Calculated properties

[PET-OMAD-S (machine-learned potential)] GaIr2Pb in No. 187 (remark: without LO-TO splitting): highest phonon wavenumber at q = 0 (without LO–TO splitting) = 183 1/cm